Simulation summary

an As dangling bond (backed by one As, one Ga and one In) with added SH near the interface of Al2O3 on As-terminated In0.5Ga0.5As(001) (0.9 Å into the In0.5Ga0.5As from interface 1, the upper As-terminated (001) face of In0.5Ga0.5As against Al2O3) was studied in HSE06 hybrid DFT (remark: one site in one model; one charge is only metastable; a lower structure may be missing; the passivant also bonds to other atoms; the passivant doesn't stay bonded at the defect; the defect moves or rebonds away from this site; this method missed its lab check), where its E$_{t}$ − E$_{v}$ (0/-1), In$_{0.5}$Ga$_{0.5}$As equals 0.80 eV and its E$_{t}$ − E$_{v}$ (0/-2), In$_{0.5}$Ga$_{0.5}$As equals 0.68 eV.